Computed values

Task: estimate the the RPA on a reaction (on r2SCAN's orbitals) result for FePt2Cu (I4/mmm).
Answer: energy released on reaction with solid S (RPA) 0.59 eV per S atom

Task: estimate the the RPA on a reaction (on r2SCAN's orbitals) result for hexagonal Pd2Ge (P-62m) (reaction: uptake_S).
Answer: energy released on reaction with solid S (RPA) 0.30 eV per S atom

Q: What does the RPA on a reaction (on r2SCAN's orbitals) give for FeNiP (P-62m) (reaction: uptake_S)?
A: The energy released on reaction with solid S (RPA) is 0.71 eV per S atom.

Task: estimate the RPA, on the same equation result for Tc3Rh (P63/mmc).
Answer: energy released on reaction with solid S (RPA) 0.93 eV per S atom

Task: estimate the the RPA on a reaction (on r2SCAN's orbitals) result for 1T-nickel ditelluride (reaction: uptake_S).
Answer: energy released on reaction with solid S (RPA) 0.15 eV per S atom